DFT results

Zn2Cr3GaSe8 (space group R-3m), neutral Se vacancy (VSe) (next to 2 Cr, 1 Ga and 1 Zn), 28-atom supercell, referenced to the pure elements; MACE-MPA-0 (machine-learned potential) (remark: not the ground state); E_form 2.11 eV
MoAlCu4 (space group C2); PET-OMat-S (machine-learned potential); formation energy per atom 0.14 eV/atom